Calculated properties

HSE gives SnCdGeAsP (Pm, No. 6) an average volume per atom of 24.2 Å^3/atom. HSE predicts that AgBa6O2 (C2/m, No. 12) has an average volume per atom of 41.5 Å^3/atom.